DFT-r2SCAN run on Ba₂SrCd₆N₆ (#162) finished: ΔE_mix vs. P-3m1 SrCd₂N₂ and P-3m1 BaCd₂N₂ = 8.503 meV atom⁻¹